| Formula | System | Method | Remark | Result |
|---|---|---|---|---|
| the aqueous cleavage of the Ge-O bond of Ge(OH)3-OH by HF with H3O⁺ | 3 further explicit waters, etchant at 1 mol/L, its parts already together, associative path | ωB97M-V/SMD//B3LYP-D4 | this method missed its lab check | TS3 electronic energy (Ge-O bond breaks, vs. free reactants) -53.9 kJ mol⁻¹; ΔE$_{elec}$ of the product complex vs. separated reactants -65.5 kJ mol⁻¹ |
| aqueous cleavage of the Sb-O bond of Sb(OH)2-OSb(OH)2 (a cluster model of the native oxide of a III-V compound of Sb) by HCl | microsolvated by 3 additional H2O, c(preassociated etchant) = 1 mol/L, associative path | ωB97M-V/SMD//B3LYP-D4 | this method missed its lab check; no saddle was found, so a constrained structure stands in for it | TS3 electronic energy (Sb-O bond breaks, vs. free reactants) -54.5 kJ mol⁻¹ |
| aqueous cleavage of the Zn-O bond of Zn(OH)(H2O)2-OGa(OH)2(H2O) (a cluster model of an oxide of In, Ga, Zn or Sn, such as IGZO or ITO) by oxalic acid | microsolvated by 3 extra waters, 1 mol/L etchant, metal binds the entering ligand first | ωB97M-V/SMD//B3LYP-D4 | this method missed its lab check; a structure keeps a stray imaginary mode; includes the metal's uptake of water; the metal may hold too few waters; forms with a further bridge, which can be much lower, were left out | electronic energy of the third saddle point (H transfer) relative to the separated-reactant limit -126.5 kJ mol⁻¹ |
| the aqueous cleavage of the Si-N bond of Si(NHSiH3)F2-NHSiH3 (a cluster model of silicon nitride) by HF | 3 further explicit waters, etchant at 1 mol/L, associative path | ωB97M-V/SMD//B3LYP-D4 | this method missed its lab check; no saddle was found, so a constrained structure stands in for it | TS3 electronic energy (Si-N bond breaks, vs. free reactants) -43.9 kJ mol⁻¹ |
| Si(OSiH$_{3}$)$_{2}$(OH)–CH$_{3}$ + H$_{3}$O⁺(aq) (Si–C acid hydrolysis, low-k OSG cluster model) | with 3 extra water molecules treated explicitly, 1 mol L⁻¹ etchant, via a dissociative pathway | ωB97M-V/SMD//B3LYP-D4 | this method missed its lab check; no saddle was found, so a constrained structure stands in for it; probably too high, as the hydronium must stay beside the bond | electronic energy of the third transition state relative to the separated reactants (Si-O forms, Si-C breaks and H transfer) 127.1 kJ/mol |
| aqueous cleavage of the Si-N bond of Si(SiH3)(NH2)2-NHSiH3 (a cluster model of silicon-rich nitride) by F⁻ | associative pathway, 3 additional explicit waters, etchant concentration 1 mol/L | ωB97M-V/SMD//B3LYP-D4 | this method missed its lab check; the vibrations don't confirm a saddle | TS3 electronic energy (Si-N bond breaks, vs. free reactants) 7.1 kJ mol⁻¹ |
| aqueous cleavage of the Ge-O bond of GeH(GeH3)2-OH (a cluster model of germanium) by HF2⁻ | associative pathway, 3 additional explicit waters, etchant concentration 1 mol/L | ωB97M-V/SMD//B3LYP-D4 | this method missed its lab check; no saddle was found, so a constrained structure stands in for it | TS3 electronic energy (Ge-O bond breaks, vs. free reactants) -32.0 kJ mol⁻¹ |
| NbO(OH)2-NHNbO(OH)2 + HF2⁻ reaction in water (Nb–N cleavage, cluster model of an oxidized Nb nitride surface) | 3 extra explicit H2O, [etchant] = 1 M, incoming ligand coordinates to the metal first | ωB97M-V/SMD//B3LYP-D4 | this method missed its lab check; no saddle was found, so a constrained structure stands in for it; includes the metal's uptake of water; the metal may hold too few waters; forms with a further bridge, which can be much lower, were left out | TS3 electronic energy (Nb-N bond breaks, vs. free reactants) -160.5 kJ mol⁻¹ |
| attack by the O atom of aqueous NH$_{2}$OH on WO$_{3}$ (modeled by the WO$_{2}$(OH)-OWO$_{2}$OH cluster) with rupture of the W–O bond | microsolvated by 3 extra waters, 1 mol/L etchant, metal binds the entering ligand first | ωB97M-V/SMD//B3LYP-D4 | this method missed its lab check; no saddle was found, so a constrained structure stands in for it; includes the metal's uptake of water; the metal may hold too few waters; forms with a further bridge, which can be much lower, were left out | TS3 electronic energy (W-O bond breaks, vs. free reactants) -77.4 kJ mol⁻¹ |
| oxidative attack of H$_{2}$O$_{2}$ on the Ge–S bond of the GeH$_{2}$(OH)–SGeH$_{3}$ cluster model of GeS$_{2}$ in water | stepwise oxidation mechanism, 3 additional explicit waters, etchant concentration 1 mol/L | ωB97M-V/SMD//B3LYP-D4 | this method missed its lab check; no saddle was found, so a constrained structure stands in for it | ΔE$_{el}$(TS3, Ge–O formation) vs. separated reactants -139.6 kJ mol⁻¹ |
| aqueous cleavage of the Ti-N bond of Ti(NH2)3-NHTi(NH2)3 (a cluster model of a nitrogen-rich nitride of Ti) by HF with H3O⁺ | 3 additional explicit water molecules, 1 M preassociated etchant, incoming ligand binds to the metal first | ωB97M-V/SMD//B3LYP-D4 | this method missed its lab check; the vibrations don't confirm a saddle; includes the metal's uptake of water; the metal may hold too few waters; forms with a further bridge, which can be much lower, were left out | TS3 electronic energy (Ti-N bond breaks, vs. free reactants) -564.6 kJ mol⁻¹ |
| the aqueous cleavage of the Si-O bond of Si(OSiH3)F2-OSiH3 (a cluster model of SiO2) by HF2⁻ | 3 further explicit waters, etchant at 1 mol/L, associative path | ωB97M-V/SMD//B3LYP-D4 | this method missed its lab check | TS3 electronic energy (Si-O bond breaks, vs. free reactants) -77.3 kJ mol⁻¹; ΔE$_{elec}$ of the product complex vs. separated reactants -98.6 kJ mol⁻¹ |
| Si nitride Si-N bond cleavage by HF + H$_{3}$O⁺ (Si(NHSiH$_{3}$)$_{2}$(NH$_{2}$)-NH$_{2}$ cluster, water as solvent) | microsolvated by 3 additional H2O, c(preassociated etchant) = 1 mol/L, associative path | ωB97M-V/SMD//B3LYP-D4 | this method missed its lab check; no saddle was found, so a constrained structure stands in for it | TS3 electronic energy (Si-N bond breaks, vs. free reactants) -128.9 kJ mol⁻¹ |
| GeF$_{3}$-GeH$_{3}$ + CH3COOOH reaction (aqueous Ge-Ge oxidation, cluster model of Ge) | stepwise oxidation mechanism, 3 additional explicit waters, etchant concentration 1 mol/L | ωB97M-V/SMD//B3LYP-D4 | this method missed its lab check; no saddle was found, so a constrained structure stands in for it | ΔE$_{el}$(TS3, Ge–O formation) vs. separated reactants -40.5 kJ mol⁻¹ |
| reaction of TaO(OH)$_{2}$-NHTaO(OH)$_{2}$ (a model cluster for the oxidized tantalum nitride surface) with H$_{2}$O$_{2}$ in water that breaks the Ta–N bond without O–O cleavage | microsolvated by 3 extra waters, 1 mol/L etchant, metal binds the entering ligand first | ωB97M-V/SMD//B3LYP-D4 | this method missed its lab check; no saddle was found, so a constrained structure stands in for it; includes the metal's uptake of water; the metal may hold too few waters; forms with a further bridge, which can be much lower, were left out | TS3 electronic energy (Ta-N bond breaks, vs. free reactants) -128.8 kJ mol⁻¹ |